Calculated properties

At the PBEsol level, wurtzite Al0.75Sc0.25N with Zn on 6.25% of the cation sites and compensating vacancies on 2.08% of the N sites (stress-free, one quasi-random Al33Sc12Zn3N47 cell) shows a longitudinal bulk acoustic wave velocity along the c axis, open circuit of 8.63 km/s. According to r2SCAN, wurtzite AlN with 4.17% Ga and 4.17% Lu on the cation sublattice (fully relaxed, single Al₄₄Ga₂Lu₂N₄₈ SQS) has a longitudinal bulk acoustic wave velocity along the c axis, open circuit of 10.07 km/s. At the HSE06 level, the wurtzite polymorph of Zn₀.₆₇Mg₀.₃₃O with Se substituting for 8.33 of every 100 anions (fully relaxed, single Zn₃₂Mg₁₆O₄₄Se₄ SQS) (remark: not checked against measurements) shows a longitudinal bulk acoustic wave velocity along the c axis, open circuit of 6.59 km/s. At the PBEsol level, wurtzite GaN with 25% Ca and 12.5% Ta on the cation sublattice (fully relaxed, single Ga₃₀Ca₁₂Ta₆N₄₈ SQS) (remark: not checked against measurements) shows a longitudinal bulk acoustic wave velocity along the c axis, open circuit of 5.27 km/s.